DFT results

We ran r2SCAN on r2SCAN+rVV10 geometries on a surface Mo atom (bonded to 10 Mo, and to Cl and Hf of the adsorbate; 1.1 Å below the adsorbate-free surface's top heavy atom) beside the adsorbed product of the step HfCl4 → HfCl3* + Cl* on O-covered Mo(110) (0.50 ML, threefold sites, 2×1) (coverage 0.89 × 10¹⁴ cm⁻²) (remark: the product may have lower forms) and found that its Bader charge of Mo (ground state) is 0.16 e and its Bader charge of Mo (with the core hole, counting its charge) is -0.27 e.